DFT results

glassy Y$_2$Si$_2$O$_7$, over 5 supercells of 110 atoms each by rev-vdW-DF2 on r2SCAN+rVV10 geometries (remark: a learned potential made the glass) -> calculated E$_g$ at Γ (median, tail states counted) 4.17 eV